Simulation summary

With r2SCAN+rVV10, we obtain for TaTi$_4$S$_6$Se$_4$ (P3m1) a density of 4.784 g/cc, a mean nearest-neighbour distance of 2.473 Å, a lattice parameter a of 3.452 Å, a c lattice constant of 29.63 Å and a mean bond length between the Ti site and its 6 nearest neighbours of 2.469 Å.

Calculations on Cs$_3$AsF$_6$ (Fm$\bar{3}$m) with HSE06 hybrid DFT yield a density of 4.218 g/cc, a mean nearest-neighbour distance of 2.412 Å, a lattice parameter a of 9.745 Å and a mean bond length between the As site and its 6 nearest neighbours of 2.053 Å.

Calculations on FeCo$_3$Au$_3$ (R3m) with DFT (PBEsol) yield a density of 14.19 g/cc, a mean nearest-neighbour distance of 2.578 Å, a lattice parameter a of 2.742 Å, a c lattice constant of 44.40 Å and a mean bond length between the Au site and its 12 nearest neighbours of 2.718 Å.

As measured, Fe (Im-3m) has a density of 7.86 g/cm³ (bc cubic, 293 K) and a = 2.866 Å (bcc, ferrite phase in carbon steel). With r2SCAN meta-GGA, we obtain for α-elemental iron a density of 7.916 g/cc, a mean nearest-neighbour distance of 2.478 Å, a lattice parameter a of 2.861 Å and a mean bond length between the Fe site and its 8 nearest neighbours of 2.478 Å.

Calculations on V2Mo (P63/mmc) with DFT (PBEsol) yield a density of 7.880 g/cc, a mean nearest-neighbour distance of 2.560 Å, a lattice parameter a of 4.911 Å, a c lattice constant of 7.983 Å and a mean bond length between the V site and its 6 nearest neighbours of 2.460 Å.

Calculations on MgHgCdS3 (P3m1) with DFT (PBEsol) yield a density of 4.947 g/cc, a mean nearest-neighbour distance of 2.491 Å, a lattice parameter a of 4.104 Å, a c lattice constant of 9.975 Å and a mean bond length between the Cd site and its 4 nearest neighbours of 2.521 Å.

When unstrained PbO2 (P42/mnm) is measured, the density is 9.38 g/cm³ (given as specific gravity). With r2SCAN meta-GGA, we obtain for pyrite-type plumbic oxide (Pa$\bar{3}$) (-1% (001) biaxial strain) a density of 10.31 g/cc, a mean nearest-neighbour distance of 2.178 Å, a smallest first-neighbour distance of lead of 2.178 Å, a longest Pb bond length in the first coordination shell of 2.203 Å and an out-of-plane strain ε$_⊥$ for the (001) orientation of 1.093 %.

Calculations on BaBiNaO6Ti (F-43m) (under biaxial strain of -0.5% in the (001) plane) with HSE06 hybrid DFT yield a density of 6.549 g/cc, a mean nearest-neighbour distance of 2.140 Å, a smallest first-neighbour distance of barium of 2.837 Å, a longest Ba bond length in the first coordination shell of 2.848 Å and an out-of-plane strain ε$_⊥$ for the (001) orientation of 0.292 %.

Calculations on Zn$_5$SnS$_5$Se (Pm) with DFT (PBEsol) yield a density of 4.458 g/cc, a mean nearest-neighbour distance of 2.344 Å, a lattice parameter a of 6.666 Å, a b of 3.847 Å, a c lattice constant of 10.15 Å and a conventional unit cell angle β of 101.6 °.

Calculations on LiAgHgSiS$_4$ (Pc) with DFT (PBEsol) yield a density of 4.631 g/cc, a mean nearest-neighbour distance of 2.264 Å, a lattice parameter a of 6.470 Å, a b of 6.859 Å, a c lattice constant of 9.994 Å and a conventional unit cell angle β of 130.3 °.

With r2SCAN meta-GGA, we obtain for Au3Mg (I4/mmm) a density of 14.76 g/cc, a mean nearest-neighbour distance of 2.896 Å, a lattice parameter a of 4.095 Å, a c lattice constant of 8.255 Å and a mean bond length between the Mg site and its 12 nearest neighbours of 2.903 Å.

With r2SCAN meta-GGA, we obtain for MgIr$_2$C$_6$ (Cmmm) a density of 6.954 g/cc, a mean nearest-neighbour distance of 2.022 Å, a lattice parameter a of 7.023 Å, a b of 7.067 Å, a c lattice constant of 9.253 Å and a mean bond length between the C site and its 3 nearest neighbours of 2.108 Å.

Calculations on NiPd$_3$Au$_3$Al (Ama2) with r2SCAN meta-GGA yield a density of 13.63 g/cc, a mean nearest-neighbour distance of 2.632 Å, a lattice parameter a of 5.761 Å, a b of 5.776 Å and a c lattice constant of 14.58 Å.

Calculations on UMo$_4$Al$_8$ (I4/mmm) with DFT (PBEsol) yield a density of 6.438 g/cc, a mean nearest-neighbour distance of 2.707 Å, a lattice parameter a of 9.056 Å, a c lattice constant of 5.269 Å and a mean bond length between the Mo site and its 10 nearest neighbours of 2.682 Å.

As measured, Bi2Te3 (tetradymite structure, R-3m) has a density of 7.86 g/cm³ (from X-ray cell). With DFT (PBEsol), we obtain for Bi2Te3 (Imm2) a density of 7.693 g/cc, a mean nearest-neighbour distance of 2.986 Å, a lattice parameter a of 4.382 Å, a b of 16.72 Å, a c lattice constant of 4.718 Å and a mean bond length between the Bi site and its 4 nearest neighbours of 3.084 Å.

In the lab, unstrained MnAl (τ (L1_0), P4/mmm) shows a density of 5.2 g/cm³. With DFT (PBEsol), we obtain for manganese aluminum (Pm$\bar{3}$m) (+1.6% (001) biaxial strain) a density of 5.481 g/cc, a mean nearest-neighbour distance of 2.527 Å, a smallest first-neighbour distance of aluminum of 2.527 Å, a longest Al bond length in the first coordination shell of 2.527 Å and an out-of-plane strain ε$_⊥$ for the (001) orientation of -2.879 %.

Calculations on CoBiS$_3$ (C2/m) with r2SCAN+rVV10 yield a density of 5.529 g/cc, a mean nearest-neighbour distance of 2.312 Å, a lattice parameter a of 6.025 Å, a b of 10.31 Å, a c lattice constant of 7.475 Å and a conventional unit cell angle β of 109.6 °.

Calculations on SrCaSnGeSe$_4$ (P1) with HSE06 hybrid DFT yield a density of 4.675 g/cc, a mean nearest-neighbour distance of 2.814 Å, a lattice parameter a of 8.630 Å, a b of 8.652 Å and a c lattice constant of 11.29 Å.

With HSE06 hybrid DFT, we obtain for Na2CdSiSeS3 (P2) a density of 3.419 g/cc, a mean nearest-neighbour distance of 2.422 Å, a lattice parameter a of 6.508 Å, a b of 7.479 Å, a c lattice constant of 7.219 Å and a conventional unit cell angle β of 91.37 °.

With DFT (PBEsol), we obtain for Fe$_3$Zn (Immm) a density of 8.354 g/cc, a mean nearest-neighbour distance of 2.425 Å, a lattice parameter a of 2.910 Å, a b of 4.002 Å, a c lattice constant of 7.951 Å and a minimum Fe–neighbor distance d$_{min}$ of 2.409 Å.

With r2SCAN meta-GGA, we obtain for NaLiHfF$_6$ (P312) a density of 4.942 g/cc, a mean nearest-neighbour distance of 2.029 Å, a lattice parameter a of 5.155 Å, a c lattice constant of 4.707 Å and a mean bond length between the Hf site and its 6 nearest neighbours of 2.000 Å.

With r2SCAN meta-GGA, we obtain for Sc$_4$Ru$_3$Pd (I4$_1$/amd) a density of 7.347 g/cc, a mean nearest-neighbour distance of 2.766 Å, a lattice parameter a of 6.440 Å and a c lattice constant of 12.85 Å.

Calculations on MnCo$_2$Ge (Fm$\bar{3}$m) (+0.8% (001) biaxial strain) with r2SCAN meta-GGA yield a density of 8.800 g/cc, a mean nearest-neighbour distance of 2.469 Å, a smallest first-neighbour distance of germanium of 2.469 Å, a longest Ge bond length in the first coordination shell of 2.469 Å and an out-of-plane strain ε$_⊥$ for the (001) orientation of -0.841 %.

With HSE06+D3, we obtain for YSeCl (Pmmn) a density of 3.857 g/cc, a mean nearest-neighbour distance of 2.711 Å, a lattice parameter a of 4.044 Å, a b of 5.607 Å, a c lattice constant of 7.722 Å and a mean bond length between the Y site and its 6 nearest neighbours of 2.780 Å.